Relaxed structures from a DFT study of interstitial H near the interface of GeO2 on Ge(111)

They can include metastable forms and reference structures, such as a clean host or a free molecule. Learned potentials proposed many of the starting structures, and made any amorphous part.

A periodic cell (Ge119H5O64, charge -1), relaxed in r2SCAN:
188
Lattice="12.0419 0 0 -2.007 10.4286 0 0.332 0.7601 27.855" pbc="T T T"
Ge 4.209 0.211 0.796
Ge 6.189 3.69 0.807
Ge 2.097 3.624 0.945
Ge 4.108 7.227 0.865
Ge 11.92 0.306 0.986
Ge -0.015 7.155 0.973
Ge 10.098 3.753 1.138
Ge 8.135 0.242 1.178
Ge 8.175 7.281 1.206
Ge 0.028 9.56 1.476
Ge 4.159 2.529 1.635
Ge 2.091 6.025 1.595
Ge 6.097 6.035 1.617
Ge 0.07 2.58 1.838
Ge 4.087 9.472 1.803
Ge 8.09 2.58 1.862
Ge 10.104 6.036 1.982
Ge 8.082 9.537 2.046
Ge 0.08 9.536 4.048
Ge 4.132 2.54 4.128
Ge 2.086 6.026 4.095
Ge 6.105 6.02 4.12
Ge 4.101 9.505 4.243
Ge 0.094 2.567 4.272
Ge 8.096 2.589 4.298
Ge 10.121 6.027 4.39
Ge 8.113 9.523 4.431
Ge 4.086 4.868 4.949
Ge 2.113 1.388 4.993
Ge 2.055 8.344 4.969
Ge 6.093 1.395 5.059
Ge 10.109 1.441 5.112
Ge 0.124 4.879 5.075
Ge 8.059 4.901 5.109
Ge 6.077 8.307 5.066
Ge 10.161 8.376 5.092
Ge 4.085 4.869 7.421
Ge 2.111 1.391 7.472
Ge 6.105 1.407 7.507
Ge 10.111 1.436 7.543
Ge 0.119 4.869 7.517
Ge 2.079 8.343 7.459
Ge 6.087 8.324 7.512
Ge 10.138 8.368 7.546
Ge 8.069 4.899 7.557
Ge 4.105 0.235 8.3
Ge 12.118 0.269 8.324
Ge 2.119 3.7 8.33
Ge 6.044 3.723 8.336
Ge 10.108 3.764 8.317
Ge 0.088 7.18 8.324
Ge 4.074 7.162 8.304
Ge 6.099 10.654 8.308
Ge 8.095 7.215 8.375
Ge 2.119 3.7 10.805
Ge 6.038 3.721 10.796
Ge 10.107 3.769 10.755
Ge 4.075 7.126 10.767
Ge 0.073 7.154 10.76
Ge 6.106 10.649 10.76
Ge 2.128 10.672 10.754
Ge 10.107 10.698 10.775
Ge 8.071 7.194 10.852
Ge 0.094 9.504 11.441
Ge 8.075 2.571 11.464
Ge 4.103 9.444 11.547
Ge 0.063 2.607 11.565
Ge 2.057 6.017 11.64
Ge 10.095 6.069 11.646
Ge 4.082 2.507 11.742
Ge 6.056 6.006 11.713
Ge 8.109 9.53 11.653
H 3.924 6.889 13.579
Ge 0.062 9.505 13.835
Ge 8.102 2.649 13.869
Ge 0.068 2.739 14.003
Ge 4.167 9.452 13.989
Ge 10.127 6.045 14.106
Ge 2.45 6.256 14.088
Ge 8.134 9.58 14.14
Ge 6.01 5.962 14.224
Ge 4.08 2.39 14.28
Ge 1.881 1.306 14.733
Ge 6.264 1.302 14.734
Ge 10.093 1.56 14.669
Ge 8.111 4.881 14.816
Ge 10.176 8.393 14.773
Ge 2.052 8.57 14.836
Ge 0.192 5.06 14.86
Ge 6.167 8.322 14.887
Ge 3.998 4.666 15.144
O 6.831 0.717 16.345
H 8.298 4.666 16.317
O 1.284 1.051 16.417
O 9.863 2.102 16.366
O 10.617 8.564 16.523
O 1.865 8.968 16.591
O 6.499 8.329 16.67
O 3.766 4.296 16.872
O 4.01 7.331 17.229
Ge -1.289 10.1 17.341
Ge 0.197 5.24 17.359
O 6.242 5.659 17.664
O 1.485 6.397 17.72
Ge 5.65 7.303 17.797
Ge 2.423 7.826 17.8
Ge 10.14 1.444 17.939
O 6.34 2.91 17.931
O 9.125 10.437 17.92
Ge 6.971 1.281 17.972
O 1.094 3.854 18.073
Ge 2.822 3.851 18.253
O 10.918 5.847 18.377
O 8.571 1.138 18.65
O 3.228 2.184 18.631
Ge 6.779 4.387 18.729
O -0.147 9.976 18.663
O 10.945 2.698 18.849
O 8.51 4.417 18.898
O 3.984 10.632 18.899
O 8.566 7.224 19.285
Ge 9.529 5.753 19.393
O 5.805 7.816 19.458
O 2.49 8.364 19.455
Ge 2.433 0.941 19.567
O 3.379 4.876 19.582
Ge 3.072 9.863 20.138
O 6.102 4.382 20.346
Ge 7.345 7.953 20.3
Ge 11.734 2.537 20.396
O 7.674 9.656 20.383
O 1.068 1.48 20.501
O 1.693 10.81 20.634
Ge 4.459 4.604 20.91
O 0.265 4.06 21.005
O 9.923 5.577 21.079
O 10.433 1.911 21.396
O 4.055 9.592 21.545
O 0.428 6.751 21.683
Ge 7.894 10.72 21.738
O 7.214 7.13 21.849
O 3.965 3.232 21.886
Ge -0.593 5.312 21.89
O 4.512 6.018 21.927
O 0.189 9.528 22.602
O 9.239 9.987 22.594
O 6.403 10.778 22.636
Ge 5.863 6.641 22.845
Ge 0.792 7.913 22.915
Ge 3.888 9.032 23.186
H 11.197 4.947 23.331
O 2.486 7.988 23.289
O 2.057 1.833 23.42
Ge 3.373 2.981 23.497
H 6.566 11.068 23.546
O 5.232 8.033 23.686
O 6.359 5.412 24.029
Ge 0.027 10.606 23.972
O 2.758 4.472 24.184
O -0.127 7.45 24.337
Ge 9.162 9.793 24.304
O 3.967 10.338 24.357
O 8.735 8.13 24.533
O 4.62 2.405 24.599
O -1.354 10.273 24.964
O 7.963 10.882 24.964
O 1.285 10.321 25.156
Ge 4.784 0.787 25.283
O 9.94 3.113 25.741
Ge 2.915 5.072 25.814
Ge 6.163 5.478 25.777
Ge 0.407 6.765 25.831
O -0.141 5.107 25.917
O 9.223 5.782 25.872
O 2.141 6.633 25.947
Ge 8.482 7.341 26.049
O 4.513 5.53 26.297
O 6.78 7.031 26.307
Ge 10.104 1.487 26.365
Ge 10.335 4.609 26.576
O 6.838 4.269 26.872
O 5.187 0.92 26.962
O 2.351 3.965 27.039
O -0.171 7.79 27.101
O 11.652 1.358 27.17
H 4.423 8.15 27.204
O 8.686 1.006 27.259
O 8.926 8.412 27.339

A periodic cell (Ge119H5O64, charge -1), relaxed in r2SCAN:
188
Lattice="12.0419 0 0 -2.007 10.4286 0 0.332 0.7601 27.855" pbc="T T T"
Ge 4.201 0.21 0.802
Ge 6.185 3.699 0.813
Ge 2.092 3.633 0.928
Ge 4.103 7.236 0.854
Ge 11.91 0.308 0.97
Ge -0.017 7.166 0.977
Ge 10.09 3.762 1.124
Ge 8.131 0.248 1.163
Ge 8.175 7.29 1.193
Ge 0.018 9.567 1.484
Ge 4.15 2.533 1.624
Ge 2.089 6.03 1.587
Ge 6.094 6.047 1.605
Ge 0.064 2.584 1.817
Ge 4.084 9.476 1.801
Ge 8.088 2.582 1.854
Ge 10.1 6.04 1.972
Ge 8.076 9.541 2.04
Ge 4.124 2.535 4.117
Ge 2.08 6.021 4.085
Ge 6.098 6.018 4.104
Ge 0.07 9.532 4.054
Ge 4.096 9.499 4.241
Ge 0.09 2.56 4.255
Ge 8.091 2.58 4.29
Ge 10.114 6.015 4.376
Ge 8.107 9.512 4.427
Ge 4.081 4.863 4.934
Ge 2.107 1.386 4.992
Ge 2.049 8.336 4.964
Ge 6.085 1.39 5.05
Ge 10.108 1.433 5.099
Ge 0.12 4.871 5.061
Ge 8.048 4.894 5.089
Ge 6.069 8.295 5.065
Ge 10.153 8.358 5.087
Ge 4.077 4.854 7.405
Ge 2.101 1.379 7.473
Ge 6.097 1.393 7.499
Ge 10.112 1.42 7.527
Ge 0.114 4.853 7.503
Ge 8.055 4.884 7.534
Ge 2.066 8.324 7.456
Ge 6.08 8.301 7.513
Ge 10.13 8.328 7.539
Ge 12.112 0.227 8.295
Ge 2.115 3.695 8.328
Ge 6.035 3.71 8.324
Ge 10.093 3.754 8.286
Ge 4.059 7.14 8.302
Ge 0.085 7.152 8.336
Ge 2.089 10.645 8.29
Ge 6.098 10.635 8.281
Ge 8.086 7.187 8.384
Ge 10.082 3.77 10.716
Ge 2.114 10.64 10.742
Ge 6.118 10.631 10.725
Ge 10.104 10.651 10.736
Ge 2.122 3.702 10.805
Ge 6.021 3.701 10.784
Ge 0.072 7.119 10.782
Ge 4.075 7.116 10.773
Ge 8.092 7.159 10.868
Ge 8.066 2.548 11.426
Ge 0.038 2.573 11.431
Ge 4.117 9.445 11.517
Ge 0.087 9.469 11.45
Ge 8.102 9.497 11.649
Ge 4.069 2.475 11.719
Ge 2.074 6.015 11.71
Ge 6.05 5.987 11.713
Ge 10.106 6.025 11.718
Ge 0 2.539 13.829
Ge 8.049 2.588 13.824
Ge 0.082 9.42 13.848
Ge 4.186 9.424 13.953
Ge 8.134 9.476 14.14
Ge 4.023 2.393 14.25
Ge 6.045 5.878 14.223
Ge 10.264 5.881 14.203
Ge 2.054 6.055 14.216
Ge 10.025 1.457 14.617
Ge 1.852 1.237 14.683
Ge 6.204 1.285 14.744
Ge 8.143 4.804 14.792
Ge 10.188 8.283 14.789
Ge 2.112 8.475 14.768
Ge 6.147 8.242 14.894
Ge 3.954 4.714 15.03
Ge 0.336 4.579 15.169
H 1.544 3.73 15.825
O 1.178 1.046 16.348
O 9.968 2.123 16.287
H 8.189 4.539 16.294
O 6.893 0.86 16.351
O 10.56 8.553 16.545
O 2.173 9.096 16.476
O 6.359 8.296 16.691
O 3.894 4.371 16.79
O 1.177 6.774 17.33
Ge -1.322 10.102 17.322
O 3.934 7.113 17.361
Ge 0.186 5.322 17.548
O 6.331 5.636 17.714
Ge 2.409 7.9 17.741
Ge 5.597 7.22 17.84
Ge 10.213 1.534 17.892
Ge 7.017 1.313 18.012
O 9.129 10.479 17.973
O 6.281 2.887 18.194
Ge 2.996 3.914 18.197
O 3.199 2.184 18.391
O 1.312 4.256 18.442
O 8.648 1.304 18.631
O -0.113 10.004 18.59
O 11.135 2.786 18.712
O 11.026 5.951 18.682
Ge 6.864 4.398 18.823
O 8.608 4.434 18.87
O 4.17 10.5 18.882
Ge 2.48 0.992 19.448
O 8.565 7.23 19.376
O 2.427 8.413 19.407
O 3.76 4.824 19.501
Ge 9.534 5.774 19.524
O 5.77 7.751 19.496
Ge 3.105 9.874 20.091
Ge 11.813 2.597 20.322
Ge 7.302 7.969 20.326
O 7.57 9.682 20.328
O 1.169 1.569 20.434
O 6.334 4.504 20.498
O 1.779 10.932 20.503
Ge 4.645 4.62 20.965
O 0.255 4.069 21.095
O 10.455 1.919 21.204
O 9.85 5.524 21.22
O 4.024 9.574 21.535
Ge 7.864 10.773 21.642
O 0.361 6.766 21.705
O 4.09 3.254 21.912
O 7.213 7.241 21.921
Ge -0.624 5.307 21.971
O 4.543 6.048 21.959
O 9.18 10.018 22.526
O 0.223 9.57 22.561
O 6.388 10.929 22.554
Ge 5.868 6.703 22.892
Ge 0.766 7.939 22.911
Ge 3.846 9.047 23.185
O 2.461 7.984 23.289
O 2.102 1.879 23.362
H 11.231 4.958 23.424
H 8.577 0.787 23.46
Ge 3.416 3.022 23.497
O 5.199 8.08 23.726
Ge 0.027 10.657 23.923
O 6.37 5.455 24.053
O 2.781 4.512 24.168
Ge 9.127 9.841 24.24
O 3.918 10.383 24.319
O -0.147 7.517 24.351
O 8.729 8.178 24.517
O 4.611 2.449 24.656
O -1.386 10.351 24.872
O 7.939 10.928 24.922
O 1.247 10.366 25.147
Ge 4.757 0.81 25.29
O 9.944 3.139 25.733
Ge 2.921 5.105 25.804
Ge 6.168 5.512 25.798
Ge 0.404 6.803 25.828
O -0.145 5.144 25.914
O 9.225 5.818 25.851
O 2.138 6.662 25.933
Ge 8.49 7.382 26.032
Ge 10.099 1.506 26.344
O 4.514 5.564 26.309
O 6.791 7.067 26.317
Ge 10.328 4.64 26.564
O 6.843 4.294 26.878
O 5.176 0.886 26.967
O 2.348 3.991 27.018
O 11.645 1.348 27.149
O -0.164 7.823 27.104
O 8.686 1.018 27.244
H 4.414 8.163 27.195
O 8.941 8.436 27.333

A periodic cell (Ge119H5O64, net moment 1 μB), relaxed in r2SCAN:
188
Lattice="12.0419 0 0 -2.007 10.4286 0 0.332 0.7601 27.855" pbc="T T T"
Ge 4.24 0.211 0.797
Ge 6.21 3.666 0.76
Ge 4.132 7.203 0.835
Ge 11.96 0.277 0.967
Ge 2.135 3.593 0.961
Ge 0.005 7.127 0.973
Ge 10.126 3.724 1.127
Ge 8.171 0.208 1.156
Ge 8.205 7.261 1.18
Ge 0.064 9.538 1.45
Ge 2.119 5.998 1.57
Ge 6.127 6.014 1.573
Ge 4.197 2.515 1.65
Ge 0.097 2.552 1.821
Ge 8.113 2.553 1.82
Ge 4.118 9.447 1.772
Ge 10.124 6.01 1.966
Ge 8.12 9.513 2.03
Ge 0.116 9.522 4.016
Ge 4.174 2.529 4.129
Ge 2.117 6.002 4.067
Ge 6.139 6.005 4.083
Ge 4.137 9.484 4.21
Ge 0.125 2.547 4.251
Ge 8.125 2.57 4.257
Ge 10.148 6.01 4.367
Ge 8.152 9.504 4.414
Ge 4.125 4.86 4.925
Ge 2.089 8.322 4.922
Ge 2.147 1.374 4.968
Ge 6.135 1.371 5.028
Ge 0.148 4.861 5.043
Ge 6.112 8.291 5.039
Ge 10.138 1.426 5.08
Ge 8.089 4.882 5.071
Ge 10.204 8.362 5.062
Ge 2.144 1.381 7.442
Ge 4.13 4.862 7.391
Ge 2.111 8.324 7.4
Ge 6.15 1.389 7.468
Ge 10.143 1.427 7.51
Ge 0.138 4.854 7.483
Ge 8.108 4.889 7.515
Ge 6.124 8.319 7.49
Ge 10.191 8.361 7.513
Ge 2.138 10.639 8.229
Ge 0.108 0.262 8.29
Ge 2.149 3.705 8.269
Ge 6.096 3.705 8.288
Ge 10.128 3.747 8.3
Ge 0.136 7.161 8.295
Ge 4.101 7.158 8.261
Ge 8.148 7.213 8.318
Ge 6.139 10.649 8.29
Ge 2.161 3.727 10.728
Ge 6.089 3.702 10.739
Ge 10.116 3.756 10.747
Ge 0.14 7.154 10.735
Ge 4.121 7.156 10.724
Ge 2.166 10.641 10.666
Ge 6.157 10.661 10.746
Ge 10.141 10.71 10.739
Ge 8.153 7.224 10.784
Ge 0.129 9.508 11.384
Ge 0.114 2.635 11.494
Ge 8.092 2.559 11.531
Ge 4.151 9.468 11.517
Ge 4.104 2.485 11.581
Ge 2.133 6.025 11.643
Ge 6.129 6.023 11.554
Ge 10.151 6.064 11.602
Ge 8.152 9.539 11.648
Ge 0.143 9.488 13.771
Ge 0.118 2.687 13.925
Ge 8.076 2.584 13.975
Ge 6.16 5.986 14.008
Ge 4.19 9.457 13.963
Ge 4.077 2.427 14.055
Ge 2.143 6.045 14.142
Ge 10.151 6.061 14.064
Ge 8.175 9.565 14.151
Ge 1.952 1.298 14.68
Ge 10.143 1.562 14.672
Ge 2.115 8.445 14.736
Ge 6.129 1.297 14.799
Ge 4.156 4.75 14.755
Ge 8.156 4.867 14.803
Ge 6.172 8.292 14.831
Ge 10.252 8.409 14.762
Ge 0.094 4.957 14.938
O 10.239 2.207 16.341
H 8.187 4.854 16.325
O 1.426 1.065 16.378
O 6.103 0.82 16.53
O 4.316 4.255 16.495
O -1.287 8.581 16.488
O 1.904 8.886 16.468
O 6.353 8.203 16.618
H 4.988 4.786 16.977
O 3.866 7.092 17.316
Ge -1.168 10.122 17.31
Ge 0.079 5.362 17.401
Ge 5.522 7.282 17.839
Ge 2.346 7.858 17.81
Ge 10.161 1.348 17.852
O 6.987 3.073 17.874
O 6.148 5.625 17.885
O 10.469 5.744 17.904
O 9.239 10.419 17.865
O 8.554 0.68 17.993
Ge 6.939 1.333 17.964
O 1.103 6.672 18.019
O 0.795 3.973 18.246
Ge 2.608 3.978 18.289
O 3.061 2.32 18.724
O -0.07 10.023 18.66
O 10.579 2.557 19.023
Ge 6.85 4.41 18.971
O 8.491 7.525 19.102
Ge 9.514 6.11 19.319
O 2.66 8.652 19.31
O 6.118 0.783 19.378
O 5.716 7.992 19.411
Ge 2.347 1.013 19.629
O 8.425 4.766 19.584
O 3.216 4.994 19.655
Ge 7.28 8.14 20.216
Ge 3.077 10.088 20.199
O 5.863 4.04 20.343
O 7.508 9.856 20.398
O 0.887 1.448 20.477
Ge 11.561 2.527 20.47
O 1.616 10.903 20.692
O 10.409 6.402 20.76
O 0.078 4.096 20.941
Ge 4.31 4.589 20.94
O 3.961 9.601 21.607
O 10.396 1.965 21.652
O 7.229 7.135 21.667
Ge -0.538 5.499 21.786
O 0.857 6.587 21.849
O 3.713 3.249 21.885
O 4.573 6.006 21.927
Ge 7.813 10.766 21.856
O 0.365 9.427 22.642
O 9.159 9.886 22.561
O 6.321 10.798 22.749
Ge 5.949 6.662 22.782
Ge 1.013 7.84 23.032
H 10.877 5.164 23.116
Ge 3.995 9.07 23.258
O 1.997 1.729 23.453
Ge 3.258 2.934 23.522
O 2.66 7.976 23.55
O 5.402 8.096 23.613
H 6.488 11.032 23.673
O 6.495 5.457 23.971
Ge 0.081 10.502 23.997
O 2.634 4.412 24.225
Ge 9.184 9.692 24.275
O -0.041 7.392 24.364
O 4.051 10.369 24.438
O 4.588 2.394 24.543
O 8.736 8.036 24.507
O -1.316 10.1 24.935
O 8.026 10.817 24.95
O 1.327 10.312 25.215
Ge 4.81 0.812 25.296
O 9.953 3.049 25.742
Ge 6.204 5.457 25.713
Ge 2.924 5.027 25.827
O -0.118 5.034 25.919
O 9.245 5.724 25.88
Ge 0.419 6.697 25.875
Ge 8.509 7.287 26.047
O 4.538 5.548 26.146
O 2.142 6.567 26.082
Ge 10.158 1.422 26.349
O 6.812 6.982 26.33
Ge 10.356 4.544 26.57
O 6.82 4.224 26.822
O 5.211 1.02 26.967
O 11.714 1.313 27.143
O 2.457 3.893 27.067
O -0.197 7.727 27.121
O 8.746 0.923 27.244
H 4.437 8.123 27.174
O 8.956 8.384 27.314

A periodic cell (Ge119H5O64, charge -1), relaxed in r2SCAN:
188
Lattice="12.0419 0 0 -2.007 10.4286 0 0.332 0.7601 27.855" pbc="T T T"
Ge 6.226 3.69 0.744
Ge 4.253 0.224 0.773
Ge 4.146 7.226 0.824
Ge 11.96 0.323 0.95
Ge 2.141 3.62 0.962
Ge 0.022 7.16 0.966
Ge 10.122 3.762 1.123
Ge 8.173 0.243 1.159
Ge 8.213 7.291 1.154
Ge 0.07 9.576 1.426
Ge 4.209 2.535 1.626
Ge 2.132 6.029 1.567
Ge 6.141 6.036 1.563
Ge 0.098 2.591 1.821
Ge 8.118 2.584 1.828
Ge 4.127 9.468 1.766
Ge 10.135 6.047 1.958
Ge 8.129 9.543 2.009
Ge 0.131 9.566 3.989
Ge 4.186 2.554 4.108
Ge 2.13 6.038 4.061
Ge 6.152 6.03 4.074
Ge 4.15 9.507 4.198
Ge 0.134 2.583 4.25
Ge 8.137 2.598 4.261
Ge 10.162 6.045 4.361
Ge 8.168 9.534 4.395
Ge 4.133 4.885 4.914
Ge 2.095 8.363 4.911
Ge 2.159 1.41 4.964
Ge 6.144 1.393 5.014
Ge 0.166 4.897 5.045
Ge 6.128 8.319 5.023
Ge 10.229 8.403 5.037
Ge 10.152 1.453 5.077
Ge 8.105 4.911 5.068
Ge 2.157 1.421 7.446
Ge 6.159 1.407 7.45
Ge 4.134 4.888 7.382
Ge 2.117 8.371 7.39
Ge 10.16 1.454 7.507
Ge 0.165 4.891 7.488
Ge 8.125 4.915 7.511
Ge 6.143 8.346 7.47
Ge 10.227 8.408 7.482
Ge 4.153 0.254 8.249
Ge 4.104 7.195 8.226
Ge 8.159 0.245 8.277
Ge 0.126 0.296 8.299
Ge 2.165 3.734 8.308
Ge 6.1 3.719 8.258
Ge 10.155 3.778 8.29
Ge 0.153 7.2 8.297
Ge 8.192 7.256 8.263
Ge 6.086 3.717 10.7
Ge 10.149 3.789 10.733
Ge 0.162 7.194 10.742
Ge 4.122 7.193 10.677
Ge 8.218 7.275 10.708
Ge 2.175 10.698 10.696
Ge 6.167 10.685 10.73
Ge 12.164 0.314 10.755
Ge 2.179 3.751 10.79
Ge 6.185 6.076 11.355
Ge 0.147 9.545 11.415
Ge 8.11 2.6 11.464
Ge 4.157 9.493 11.503
Ge 0.118 2.654 11.551
Ge 10.175 6.092 11.603
Ge 8.16 9.563 11.642
Ge 4.128 2.524 11.692
Ge 2.15 6.07 11.664
Ge 6.228 6.041 13.741
Ge 0.14 9.52 13.808
Ge 8.096 2.63 13.885
Ge 4.179 9.468 13.948
Ge 0.106 2.7 13.999
Ge 10.175 6.061 14.073
Ge 8.15 9.562 14.15
Ge 4.1 2.483 14.232
Ge 2.157 6.087 14.172
Ge 4.28 4.901 14.63
Ge 10.096 1.555 14.68
Ge 8.125 4.906 14.728
Ge 1.943 1.314 14.758
Ge 6.221 1.31 14.785
Ge 6.149 8.242 14.768
Ge 10.238 8.414 14.755
Ge 2.112 8.49 14.79
Ge 0.119 4.968 14.985
H 8.011 4.918 16.247
O 5.063 5.053 16.225
O 6.603 0.698 16.429
O 1.324 1.031 16.414
O 9.825 2.108 16.359
O 6.341 7.912 16.51
O -1.316 8.554 16.479
O 1.969 8.99 16.513
H 4.467 4.621 16.886
Ge -1.279 10.08 17.337
O 3.756 7.073 17.357
Ge 0.127 5.309 17.456
O 9.056 10.335 17.68
Ge 5.438 7.158 17.808
Ge 2.274 7.875 17.844
Ge 10.105 1.346 17.901
O 6.652 3.048 17.882
O 10.48 5.576 17.916
O 0.91 6.825 17.899
Ge 6.935 1.331 18.015
Ge 2.813 3.85 18.095
O 0.986 4.05 18.282
O 6.095 5.726 18.528
O 8.542 0.944 18.563
O 2.996 2.15 18.703
O 10.941 2.538 18.837
O -0.281 9.968 18.752
O 8.443 7.322 19.017
Ge 6.785 4.266 19.125
O 5.842 0.672 19.165
O 5.715 8.233 19.19
Ge 9.455 5.915 19.286
O 2.521 8.534 19.419
O 8.467 4.48 19.505
O 3.282 4.8 19.632
Ge 2.282 0.946 19.692
Ge 7.222 8.02 20.072
Ge 2.996 10.013 20.2
O 7.754 9.647 20.381
Ge 11.603 2.501 20.451
O 5.915 3.817 20.563
O 0.905 1.419 20.66
O 10.261 6.263 20.775
O 1.538 10.78 20.753
Ge 4.296 4.412 20.948
O 0.049 4.061 21.01
O 10.26 1.909 21.416
O 7.09 7.009 21.527
O 3.998 9.632 21.569
Ge -0.614 5.468 21.797
O 0.728 6.627 21.796
Ge 7.881 10.675 21.765
O 3.62 3.108 21.915
O 4.493 5.83 21.975
O 9.29 10.047 22.612
Ge 5.878 6.569 22.718
O 0.254 9.442 22.702
O 6.403 10.61 22.686
Ge 0.934 7.851 22.994
H 10.858 5.163 23.161
Ge 3.976 9.033 23.198
O 2.599 7.982 23.448
O 1.91 1.72 23.645
Ge 3.211 2.882 23.564
O 5.334 8 23.568
H 6.545 10.952 23.581
O 6.506 5.442 23.962
Ge 0.027 10.471 24.098
O 2.645 4.399 24.238
Ge 9.165 9.754 24.301
O -0.055 7.362 24.364
O 4.038 10.313 24.408
O 8.63 8.113 24.472
O 4.56 2.341 24.569
O 8.003 10.888 24.952
O -1.349 10.036 25.062
Ge 4.808 0.751 25.286
O 1.325 10.243 25.258
O 9.924 3.117 25.735
Ge 6.213 5.455 25.694
Ge 2.935 5.026 25.827
O 9.302 5.809 25.825
Ge 0.447 6.71 25.874
O -0.089 5.048 25.976
Ge 8.487 7.331 26.006
O 2.174 6.583 26.061
O 4.558 5.497 26.183
Ge 10.133 1.493 26.344
O 6.807 6.981 26.329
Ge 10.349 4.603 26.566
O 6.875 4.248 26.815
O 5.244 0.962 26.953
O 11.69 1.404 27.143
O 2.444 3.911 27.076
O -0.159 7.758 27.112
O 8.729 0.984 27.245
H 4.45 8.141 27.163
O 8.945 8.415 27.285

A periodic cell (Ge119H5O64, charge -1), relaxed in r2SCAN:
188
Lattice="12.0419 0 0 -2.007 10.4286 0 0.332 0.7601 27.855" pbc="T T T"
Ge 6.19 3.667 0.745
Ge 4.225 0.216 0.779
Ge 4.11 7.201 0.834
Ge 11.947 0.274 0.967
Ge 2.119 3.59 0.953
Ge -0.015 7.124 0.969
Ge 8.152 0.208 1.144
Ge 10.11 3.719 1.123
Ge 8.183 7.258 1.178
Ge 0.051 9.536 1.448
Ge 4.18 2.515 1.648
Ge 2.098 5.995 1.573
Ge 6.105 6.011 1.576
Ge 0.082 2.549 1.82
Ge 8.09 2.552 1.813
Ge 4.098 9.449 1.766
Ge 10.103 6.006 1.966
Ge 8.098 9.513 2.022
Ge 0.095 9.521 4.019
Ge 4.152 2.53 4.13
Ge 2.094 6.003 4.073
Ge 6.115 6.004 4.086
Ge 4.112 9.488 4.208
Ge 0.104 2.546 4.252
Ge 8.1 2.572 4.255
Ge 10.122 6.009 4.369
Ge 8.122 9.507 4.405
Ge 4.101 4.859 4.933
Ge 2.068 8.325 4.931
Ge 2.126 1.373 4.972
Ge 6.112 1.374 5.038
Ge 0.124 4.86 5.048
Ge 6.085 8.292 5.041
Ge 10.113 1.427 5.079
Ge 8.063 4.88 5.08
Ge 10.171 8.364 5.058
Ge 2.122 1.382 7.449
Ge 4.108 4.863 7.403
Ge 2.084 8.333 7.414
Ge 6.123 1.396 7.483
Ge 10.114 1.428 7.511
Ge 0.112 4.853 7.489
Ge 8.074 4.887 7.528
Ge 6.095 8.318 7.493
Ge 10.14 8.364 7.507
Ge 12.122 0.264 8.289
Ge 2.127 3.704 8.281
Ge 6.067 3.707 8.324
Ge 10.099 3.746 8.307
Ge 0.088 7.172 8.267
Ge 4.074 7.159 8.274
Ge 8.105 7.205 8.348
Ge 2.115 10.648 8.26
Ge 6.112 10.648 8.298
Ge 2.141 3.739 10.74
Ge 0.067 7.179 10.693
Ge 4.093 7.152 10.737
Ge 2.144 10.686 10.708
Ge 10.112 10.718 10.739
Ge 6.053 3.721 10.783
Ge 10.083 3.755 10.755
Ge 8.072 7.199 10.825
Ge 6.13 10.66 10.755
Ge 0.104 9.523 11.372
Ge 0.09 2.643 11.491
Ge 8.063 2.555 11.547
Ge 4.123 9.467 11.531
Ge 2.049 6.064 11.569
Ge 10.106 6.066 11.6
Ge 8.129 9.529 11.645
Ge 4.077 2.527 11.678
Ge 6.054 6.011 11.693
Ge 0.128 9.5 13.758
Ge 0.141 2.658 13.924
Ge 8.074 2.549 13.992
Ge 1.997 6.119 14.025
Ge 4.252 9.38 13.977
Ge 10.104 6.025 14.062
Ge 8.166 9.528 14.144
Ge 4.111 2.509 14.18
Ge 5.94 5.808 14.192
H 3.29 5.376 14.362
Ge 10.157 1.53 14.644
Ge 2.008 1.302 14.678
Ge 10.257 8.379 14.729
Ge 2.11 8.465 14.692
Ge 6.124 1.216 14.764
Ge 8.104 4.851 14.791
Ge 6.218 8.156 14.823
Ge 0.065 4.94 14.9
Ge 4.815 4.132 15.957
O 10.288 2.16 16.323
H 8.264 4.785 16.309
O 1.434 1.043 16.37
O 1.901 8.858 16.445
O 6.107 0.836 16.54
O -1.284 8.549 16.468
O 6.435 8.171 16.619
O 3.153 4.41 16.712
O 3.939 7.134 17.298
Ge -1.141 10.088 17.281
Ge 0.134 5.366 17.363
Ge 10.2 1.308 17.829
Ge 5.591 7.261 17.835
Ge 2.398 7.843 17.774
Ge 7 1.298 17.95
O 7.14 3.036 17.947
O 10.539 5.717 17.948
O 9.294 10.396 17.909
O 8.603 0.614 17.962
O 6.228 5.626 17.972
O 1.181 6.635 18.029
O 0.864 3.975 18.223
Ge 2.614 3.93 18.296
O 3.113 2.288 18.646
O -0.029 9.995 18.631
O 10.6 2.534 18.999
Ge 6.924 4.393 19.003
O 8.561 7.53 19.118
Ge 9.571 6.107 19.343
O 2.671 8.641 19.289
O 6.186 0.755 19.377
O 5.763 8.017 19.399
Ge 2.391 0.99 19.575
O 3.313 4.961 19.554
O 8.479 4.777 19.665
Ge 7.324 8.142 20.198
Ge 3.115 10.07 20.167
O 0.955 1.48 20.431
Ge 11.603 2.526 20.425
O 5.91 3.983 20.358
O 7.563 9.858 20.39
O 1.662 10.915 20.65
O 10.455 6.418 20.794
O 0.112 4.1 20.898
Ge 4.356 4.572 20.893
O 10.47 1.962 21.64
O 3.962 9.591 21.604
O 7.256 7.145 21.662
O 3.671 3.278 21.842
Ge -0.491 5.481 21.783
Ge 7.863 10.771 21.84
O 4.595 6.008 21.859
O 0.913 6.561 21.863
O 0.392 9.42 22.619
O 9.197 9.887 22.564
Ge 5.959 6.66 22.745
O 6.366 10.812 22.727
Ge 1.035 7.834 23.028
H 10.95 5.113 23.117
Ge 4.008 9.069 23.252
O 2.004 1.724 23.42
Ge 3.258 2.937 23.485
O 2.675 7.979 23.568
O 5.411 8.085 23.592
H 6.532 11.037 23.654
O 6.475 5.446 23.942
Ge 0.095 10.499 23.97
O 2.626 4.401 24.211
Ge 9.204 9.689 24.276
O -0.038 7.402 24.351
O 4.073 10.371 24.431
O 4.603 2.392 24.485
O 8.762 8.032 24.504
O -1.293 10.105 24.926
O 8.035 10.805 24.948
O 1.344 10.318 25.185
Ge 4.824 0.822 25.27
O 9.947 3.042 25.731
Ge 6.19 5.459 25.686
Ge 2.911 5.021 25.813
O -0.141 5.035 25.897
O 9.221 5.712 25.879
Ge 0.402 6.696 25.864
Ge 8.499 7.283 26.039
O 4.522 5.557 26.112
O 2.124 6.559 26.069
Ge 10.15 1.416 26.345
O 6.796 6.989 26.291
Ge 10.342 4.538 26.566
O 6.797 4.229 26.802
O 5.198 1.054 26.944
O 11.705 1.306 27.138
O 2.45 3.89 27.055
O -0.215 7.722 27.111
O 8.729 0.924 27.229
H 4.417 8.117 27.172
O 8.936 8.378 27.309
